{"compound": "Al6Pt4Ca", "space_group": "P-6m2", "system": "germanium at the aluminum position (5-fold site), substituted fraction x = 1/18", "method": "r2SCAN+SOC", "remark": "doubtful: it includes the strain energy of another functional's geometry", "substitutional energy [eV]": 1.05}
{"compound": "Sc4RhCu2Ga", "space_group": "R-3m", "system": "(10-10) surface, 4.0 Å film", "method": "BLYP", "E_vac − E_F [eV]": 2.33}
{"compound": "AuBa3", "system": "(11-20) slab, thickness of about 14 Å, with substitution of the outermost Au by Cu", "method": "HSE06 hybrid DFT", "E_vac − E_F [eV]": 2.37}
{"compound": "NiRb2Cl5", "space_group": "I4mm", "system": "(100) face, d_slab = 7.0 Å", "method": "r2SCAN+rVV10", "E_vac − E_CBM [eV]": 5.88}
{"compound": "B2 IrSc", "space_group": "Pm-3m", "system": "(110) face, d_slab = 13.5 Å", "method": "GGA-PBEsol", "E_vac − E_F [eV]": 4.27}
{"compound": "Hf2Ge", "space_group": "I4/mcm", "system": "calcium at the hafnium position, substituted fraction x = 1/16", "method": "r2SCAN meta-GGA", "substitutional energy [eV]": 2.16}
{"compound": "Pb4SrSe4S", "space_group": "Immm", "method": "DFT-LDA", "remark": "doubtful: it includes the strain energy of another functional's geometry", "enthalpy of formation [eV per atom]": -0.95}
{"compound": "Al6N5P", "space_group": "P31m", "system": "neutral nitrogen vacancy (site 2 of 2), 36 atoms/cell", "method": "r2SCAN meta-GGA", "theoretical max. energy gap near E_F [eV]": 1.884, "theoretical E_gap (HOMO-LUMO) [eV]": 0.447}